First-principles data

* Ba3SrNi4O8 in Imm2, -1% uniaxial strain along [001]: DFT-PBEsol calculated band gap 0.31 eV
* FeCo3B4 in Pm, [010] axis strained uniaxially by -1.5%: PBEsol+DMFT calculated band gap 0.00 eV